DFT results

Calculations on Sr$_{3}$CuPtO$_{6}$ (11-1) [C2/c] (top layer Sr, then Sr and 2 O, from the bulk band edges) with r2SCAN yield an electron affinity (EA) of 1.67 eV.
With r2SCAN, we obtain for Mg$_{6}$SeS$_{5}$ (10-1) [C2/m] (top layer Mg$_{6}$SeS$_{5}$, then Mg$_{6}$SeS$_{5}$, from the bulk band edges) an electron affinity (EA) of 2.22 eV.
With r²SCAN+U, we obtain for cobalt metaphosphate (001) [C2/c] (top layer 2 O, then O and P, from the bulk band edges) an electron affinity (EA) of 5.14 eV.
Calculations on the (201) surface of Ca2VO4 [Pbam] (ending in Ca over O, from the bulk band edges) with HSE06 yield an electron affinity (EA) of 1.22 eV.
Calculations on osmium tetrabromide (001) [Pbca] (top layer 2 Br, then Os, from the bulk band edges) with HSE06 yield an electron affinity (EA) of 5.79 eV.
Calculations on C$_{2}$H$_{8}$Cl$_{2}$CuN$_{4}$ (11-1) [C2/c] (top layer 3 N, then H$_{2}$N, from the bulk band edges) with r²SCAN+rVV10 yield an electron affinity (EA) of 5.09 eV.
Calculations on nickel orthovanadate (010) [Cmce] (top layer half a layer of O, then NiVO$_{2}$, from the bulk band edges) with HSE06 yield an electron affinity (EA) of 4.77 eV.
With HSE06, we obtain for the (100) surface of Ba2InSn [P21/m] (ending in Sn over Ba, from the bulk band edges) an electron affinity (EA) of 2.80 eV.
With r2SCAN, we obtain for the (301) face of kyawthuite (bismuth antimonate) (top layer BiSbO$_{4}$, then BiSbO$_{4}$, from the bulk band edges) an electron affinity (EA) of 4.56 eV.
Calculations on the (011) surface of C6H4CuN5 [P-1] (ending in half a plane of H over H, from the bulk band edges) with HSE06 yield an electron affinity (EA) of 1.81 eV.
Calculations on Sr$_{2}$Mn$_{2}$O$_{5}$ (110) [Pbam] (top layer MnO, then Sr, from the bulk band edges) with HSE06 yield an electron affinity (EA) of 1.85 eV.
With r2SCAN, we obtain for Ca$_{4}$PdO$_{6}$ (01-12) [R-3c] (top layer half a layer of Ca, then O, from the bulk band edges) an electron affinity (EA) of 0.56 eV.
Calculations on the (210) surface of MgW2O6 [Pmn21] (ending in O over O and W2O, from the bulk band edges) with r²SCAN+U yield an electron affinity (EA) of 4.83 eV.
With r²SCAN+U+rVV10, we obtain for CdI2-type cobalt(II) bromide (0001) (top layer Br, then Co, from the bulk band edges) an electron affinity (EA) of 4.40 eV.
With r2SCAN, we obtain for strontium metaphosphate (011) [P2$_{1}$/c] (top layer half a layer of O, then O, PO, half a layer of O and O, from the bulk band edges) an electron affinity (EA) of 3.42 eV.
Calculations on the (10-11) surface of K4HgAs2 [R-3m] (ending in K over K and As, from the bulk band edges) with HSE06 yield an electron affinity (EA) of 1.16 eV.